Computed values

formula, space group, case, method, remark, defect formation energy [eV]
MoReS3Se, Cm, "neutral sulfur-site vacancy (VS) (site 3 of 6), supercell size: 24 atoms, reference: pure elements", HSE06+D3(BJ), doubtful: it includes the strain energy of another functional's geometry, 2.11
Rb5AuO2Po, P4/mmm, "neutral Rb-on-Au antisite, 36-atom cell, from the pure elements", DFT (r2SCAN), -, 1.80
Ba2Zn4Ga3Ge, C222, "neutral gallium-site vacancy (VGa) (5-fold site), supercell size: 30 atoms, reference: pure elements", DFT (PBEsol), -, 1.63
Zr2PdNi3In2, P-4m2, "neutral nickel-site vacancy (VNi) (site 3 of 3), supercell size: 32 atoms, reference: pure elements", DFT (PBEsol), -, 0.73
ScIn6GaN8, C2/m, "neutral nitrogen-site vacancy (VN) (site 2 of 4), supercell size: 32 atoms, reference: pure elements", PET-MAD-S 1.6+D3(BJ) (machine-learned potential), -, 1.56
SrHfV2O8, P-3m1, "neutral vanadium self-interstitial, supercell size: 36 atoms, reference: pure elements", MS-B86bl, doubtful: it includes the strain energy of another functional's geometry, 1.34
Li2AgMnCl6, P1, "neutral lithium-site vacancy (VLi) (site 2 of 2), supercell size: 30 atoms, reference: pure elements", hybrid DFT (HSE06), doubtful: it includes the strain energy of another functional's geometry, 4.20
InGa6P3As4, P1, "neutral gallium-site vacancy (VGa) (site 3 of 6), supercell size: 28 atoms, reference: pure elements", DFT (PBEsol), -, 3.34
ZrSnS3Se, Imm2, "neutral selenium-site vacancy (VSe), supercell size: 24 atoms, reference: pure elements", DFT (PBEsol), -, 1.53
HfTiSnS6, -, "neutral Ti-on-Hf antisite in a sheet, 36-atom cell, from the pure elements", SG4, doubtful: it includes the strain energy of another functional's geometry, 0.93
VP2O7, P1, "neutral O vacancy (site 2 of 4), 40-atom cell, from the pure elements", DFT (r2SCAN), -, 4.18
Ti3Bi, C2, "neutral titanium self-interstitial (Ti_i), Ti-rich case, periodic cell with 32 atoms", MACE-MPA-0 (machine-learned potential), -, 1.18
InGa7P2As6, P1, "neutral arsenic-site vacancy (VAs) (site 1 of 6), supercell size: 32 atoms, reference: pure elements", DFT (PBEsol), -, 2.39
Ni5InTe, P4/mmm, "neutral Te vacancy, 28-atom cell, from the pure elements", PET-OMAD-S (machine-learned potential), -, 3.56
SrYPb6, Fm-3m, "neutral strontium-on-lead antisite defect (SrPb), supercell size: 32 atoms, reference: pure elements", MACE-MPA-0 (machine-learned potential), -, -0.22
SnGe4S2Te3, Cm, "neutral tellurium-site vacancy (VTe) (site 1 of 3), supercell size: 30 atoms, reference: pure elements", hybrid DFT (HSE06), doubtful: it includes the strain energy of another functional's geometry, 1.59
Au7CuAl2, I4/mmm, "neutral Cu-on-Au antisite (11-fold site), 30-atom cell, from the pure elements", DFT (PBEsol), -, 0.39
Hf4ZrC5, I4/mmm, "neutral Hf vacancy (site 2 of 2), 50-atom cell, from the pure elements", hybrid DFT (HSE06), doubtful: it includes the strain energy of another functional's geometry, 10.70
InGa3Se3S, -, "neutral selenium-site vacancy (VSe) (next to 1 Ga and 2 In) in a sheet, supercell size: 32 atoms, reference: pure elements", DFT (r2SCAN), -, 1.98
B4N3P, Amm2, "neutral B vacancy (next to 2 N), 64-atom cell, from the pure elements", hybrid DFT (HSE06), doubtful: it includes the strain energy of another functional's geometry, 0.01
Cd2GeSe4, I-4, "neutral cadmium-on-germanium antisite defect (CdGe), supercell size: 35 atoms, reference: pure elements", SevenNet-0 (machine-learned potential), -, 0.76
PtCu2Al, C2/m, "neutral copper-on-platinum antisite defect (CuPt), supercell size: 36 atoms, reference: pure elements", r²SCAN+SOC, doubtful: it includes the strain energy of another functional's geometry, 1.11
Cu6InSi, Pmm2, "neutral In vacancy, 32-atom cell, from the pure elements", GAM, doubtful: it includes the strain energy of another functional's geometry, 1.64
SnSi3, P1, "neutral tin-site vacancy (VSn) (site 1 of 2), Sn-rich case, periodic cell with 32 atoms", SevenNet-0 (machine-learned potential), -, 1.97